(11-20)-oriented Y2NiZnO6 surface (space group R-3), thickness t = 5.4 Å by r2SCAN → E_surf 1.3 J m⁻²
Cs2CaCd2Te4 (space group P-1), Sr substituting for Cs, 1 in 8 by r2SCAN+rVV10+SOC (remark: doubtful: it includes the strain energy of another functional's geometry) → ΔE_sub 0.7 eV
(010)-oriented oP10-iron tetraboride surface, thickness t = 7.9 Å by PBEsol → ⟨d_NN⟩ 1.740 angstrom, film thickness measured between the outermost atomic centers 7.308 angstrom, shortest interatomic distance 1.628 angstrom
(001)-oriented AuAgSn2 surface (space group P21/m), thickness t = 7.0 Å by r2SCAN → ⟨d_NN⟩ 2.816 angstrom, film thickness measured between the outermost atomic centers 5.482 angstrom, shortest interatomic distance 2.774 angstrom